Simulation summary

| crystal | space group | method | hole eff. mass (directional harmonic avg.) [m0] |
|---|---|---|---|
| Hf1 S3 Se1 Zr1 | Cm, no. 8 | rev-vdW-DF2 | 0.410 |
| Cl6 Mo1 | P3̄1m, no. 162 | LDA | 2.418 |